{"compound": "bare wurtzite ZnO(10-10)", "system": "surface Zn atom (bonded to 3 O, and to C of the adsorbate; 0.3 Å above the adsorbate-free surface's top heavy atom; one of 2 alike) beside the adsorbed product of the step AlMe2* → AlMe* + Me* (earlier: AlMe3 monomer dissociates at its bond to Me), coverage 0.75 per nm²", "method": "HSE06 ΔSCF on r²SCAN+rVV10 geometries", "remark": "its lab check passed, but had no case like this; the product may have lower forms", "Zn 2p3/2 binding energy shift relative to the substrate peak [eV]": -0.08}
{"compound": "bare Si0.5Ge0.5(100), with buckled dimers (p(2×2))", "system": "Zn atom (in C2H5Zn; bonded to C, and to Ge of the surface) of reacted ZnEt2 (split into C2H5Zn (on Ge) and C2H5 (on Si)), coverage 0.82 per nm²", "method": "HSE06 ΔSCF on r²SCAN+rVV10 geometries", "remark": "not checked against measurements; one random arrangement of the alloy; other products may be lower", "Zn 2p3/2 CLS relative to Zn with 2 C neighbors in gaseous Zn(C2H5)2 [eV]": -0.92}
{"compound": "clean amorphous InGaZnO4", "system": "surface Zn atom (bonded to 3 O, and to C of the adsorbate; 1.1 Å below the adsorbate-free surface's top heavy atom; one of 2 alike) beside adsorbed InCp (with a ligand detached from its metal), coverage 0.86 × 10¹⁴ cm⁻²", "method": "PBEsol ΔSCF on r²SCAN+rVV10 geometries", "remark": "its lab check passed, but had no case like this; one small patch, and a learned potential made the glass; partly dissociated, with a bond stretched by over 18%", "Zn 2p3/2 binding energy shift relative to the substrate peak [eV]": 0.18}
{"compound": "Ge(100)-2×1 surface saturated with H–Ge–Ge–OH dimers, all oriented the same way within a row", "system": "Zn atom (in C2H5Zn; bonded to C, and to 2 O of the surface) of the adsorbed product of the step O-H* + ZnEt2 → O-ZnEt* + C2H6, coverage 0.78 × 10¹⁴ cm⁻²", "method": "PBEsol ΔSCF on r²SCAN+rVV10 geometries", "remark": "not checked against measurements; the product may have lower forms", "Zn 2p3/2 CLS relative to Zn with 2 C neighbors in gaseous Zn(C2H5)2 [eV]": -1.82}